formula  space group  functional  result
Zn2SnSiP4  I-4  DFT-HSE06  calculated lowest direct bandgap 2.14 eV
scheelite-type KTcO4  I41/a  DFT-HSE06  calculated bandgap 4.71 eV
LaCu3  Cmcm  DFT-r2SCAN  volume 17.7 A^3/atom
Mg2ZrIr3  Cmmm  DFT-r2SCAN  volume 15.7 A^3/atom